First-principles data

NiAs-type IrSn (space group P63/mmc) | sX-LDA | density of states within about 0.2 eV of the Fermi level 0.303 states/eV per atom | mean Fermi velocity 9.620 10⁵ m/s
cubic Laves phase YCo2 (space group Fd-3m) | DFT-LDA | density of states within about 0.2 eV of the Fermi level 1.311 states/eV per atom | largest spin moment on one atom 0.000 μB
CoAg (space group R-3m), -0.8% biaxial strain in the (0001) plane | r2SCAN-L | density of states within about 0.2 eV of the Fermi level 0.625 states/eV per atom | mean Fermi velocity 4.853 10⁵ m/s | spin polarisation near the Fermi level -56.59 % | largest spin moment on one atom 1.834 μB
Ru-Ni-Al compound Ru2NiAl3 (space group P4/mmm, #123) | HSE06 hybrid DFT | density of states within about 0.2 eV of the Fermi level 0.265 states/eV per atom